When the aqueous [Cd(CH2N5)(OH)(H2O)4] complex (distorted octahedral, singlet, ligand bound by 1 ring N; ligand, in any protonation state: 5-aminotetrazolate) is calculated with ωB97M-V/SMD//B3LYP-D4 with no outer waters, the Cd–N(ring) Wiberg bond index is 0.20, the WBO(Cd–OH) is 0.28 and the WBI(Cd–OH₂) is 0.06.